First-principles data

With TASK, we obtain for substitutional C on the O site near the a-SiO2/a-InGaZnO4 interface, model 2 (a-InGaZnO4 side of interface 1, d = 4.0 Å) (remark: one site in one model; the glass itself may hold the carrier; includes a wider rearrangement of the stack; an unsure charge correction; the same calculation in HSE06 missed its lab check) a (+4/-2) charge transition level above the a-InGaZnO4 VBM of 1.79 eV.

Calculations on an O vacancy plus added SH near the interface between amorphous Al2O3 and the amorphous InGaZnO4 beneath it (a-InGaZnO4 side of interface 1, d = 0.2 Å) with TASK (remark: one site in one model; one charge is only metastable; the glass itself may hold the carrier; the passivant doesn't stay bonded at the defect; the same calculation in HSE06 missed its lab check) yield a (+4/+3) charge transition level above the a-InGaZnO4 VBM of -0.16 eV.